[r2SCAN-D4//ωB97X-D3(BJ)] gas-phase electron-impact dissociative ionization AlCl₂(OH₂) + e⁻ → H₂O⁺ + AlCl₂ + 2e⁻ (remark: not checked against measurements): thermochemical threshold energy at 0 K = 13.21 eV
[B2GP-PLYP-D3(BJ)//ωB97X-D3(BJ)] polar dissociation of an isolated IrH₂Cl₂ molecule to IrHCl₂⁺ and H⁻ by electron impact (remark: not checked against measurements): thermochemical threshold energy at 0 K = 11.82 eV
[PBE0-D3(BJ)//ωB97X-D3(BJ)] gas-phase dissociative ionization e⁻ + Cu(CNMe) → Cu + CNMe⁺ + 2 e⁻, CNMe: methyl isocyanide (remark: not checked against measurements): thermochemical threshold energy at 0 K = 11.93 eV
[CCSD(T)//ωB97X-D3(BJ)] polar dissociation of an isolated InF₂I molecule to InFI⁺ and F⁻ by electron impact (remark: not checked against measurements): thermochemical threshold energy at 0 K = 9.16 eV
[B2GP-PLYP-D3(BJ)//ωB97X-D3(BJ)] polar dissociation of an isolated SiF(NCO) molecule to SiF⁺ and NCO⁻ by electron impact (remark: not checked against measurements): thermochemical threshold energy at 0 K = 8.74 eV
[PBE0-D3(BJ)//ωB97X-D3(BJ)] reaction LaI₂(OH)(g) + e⁻ → LaI₂⁻(g) + OH(g) (remark: not checked against measurements): thermochemical threshold energy at 0 K = 3.93 eV
[B2GP-PLYP-D3(BJ)//ωB97X-D3(BJ)] gas-phase ion-pair formation e⁻ + AlMe(acac) → AlMe⁺ + acac⁻ + e⁻, acac: acetylacetonato (remark: not checked against measurements): thermochemical threshold energy at 0 K = 9.04 eV
[r2SCAN-D4//ωB97X-D3(BJ)] polar dissociation of an isolated RuH₂(CO)₃ molecule to RuH(CO)₃⁺ and H⁻ by electron impact (remark: not checked against measurements): thermochemical threshold energy at 0 K = 9.66 eV
[B2GP-PLYP-D3(BJ)//ωB97X-D3(BJ)] gas-phase ion-pair formation e⁻ + LaCl2(OMe) → LaCl2⁺ + OCH3⁻ + e⁻ (remark: not checked against measurements): thermochemical threshold energy at 0 K = 9.41 eV
[B2GP-PLYP-D3(BJ)//ωB97X-D3(BJ)] ionizing electron–AlCl₂(NC₄H₈) collision in the gas phase that yields the AlCl₂ cation, a neutral NC₄H₈ fragment and 2 free electrons, ligand: pyrrolidino (remark: not checked against measurements): thermochemical threshold energy at 0 K = 11.80 eV
[r2SCAN-D4//ωB97X-D3(BJ)] gas-phase electron-impact dissociative ionization S(NH₂)₂ + e⁻ → NH₂⁺ + H₂NS + 2e⁻ (remark: not checked against measurements): thermochemical threshold energy at 0 K = 13.41 eV
[PBE0-D3(BJ)//ωB97X-D3(BJ)] gas-phase dissociative electron attachment e⁻ + AlMe2(OAc) → AlMe2 + OAc⁻ (remark: not checked against measurements): thermochemical threshold energy at 0 K = 2.70 eV
[B2GP-PLYP-D3(BJ)//ωB97X-D3(BJ)] OAc⁻ formation from Mg(OAc)₂ by gas-phase DEA with loss of neutral Mg(OAc) (remark: not checked against measurements): thermochemical threshold energy at 0 K = 2.37 eV
[CCSD(T)//ωB97X-D3(BJ)] gas-phase ion-pair formation e⁻ + NiPr2 → NiPr⁺ (rearranged) + iPr⁻ + e⁻, parent molecule: diisopropylaminyl radical (remark: not checked against measurements): thermochemical threshold energy at 0 K = 9.84 eV
[r2SCAN-D4//ωB97X-D3(BJ)] gas-phase dissociative ionization e⁻ + RuMe2 → RuMe + CH3⁺ + 2 e⁻ (remark: not checked against measurements): thermochemical threshold energy at 0 K = 12.46 eV
[ωB97M-V//ωB97X-D3(BJ)] the gas-phase dissociative ionization e⁻ + SnMe3(acac) → SnMe2(acac)⁺ + CH3 + 2 e⁻, acac: acetylacetonato (remark: not checked against measurements): thermochemical threshold energy at 0 K = 7.75 eV